{"formula": "CoNiCuAl2", "sg": "P3m1", "xc": "HSE12s+SOC", "remark": "doubtful: this method may have relaxed the cell to another structure than the given one", "density of states within about 0.2 eV of the Fermi energy [states/eV per atom]": 0.377}